Mo (Im-3m), Si-C pair (Si on Mo's site and interstitial C), 108-site supercell, 1.82 Å apart, sharing no host neighbours, C beside 5 Mo by r2SCAN meta-GGA → d_min(C-Mo) 2.00 angstrom
MoN (Pnma), interstitial C, another low site, C takes a site of N and pushes that atom out, C next to 6 Mo, host N displaced off the lattice sites, 0.07 Å from the nearest ideal N site by r2SCAN meta-GGA → d_min(C-Mo) 2.10 angstrom